Computed values

FeLiSe₂ (P4₂/mcm)
functional: r²SCAN+rVV10
calculated density: 4.07 g/cc
formation energy ΔEcp relative to the most competing phases: 115 meV per atom
E_coh per atom: 3.64 eV per atom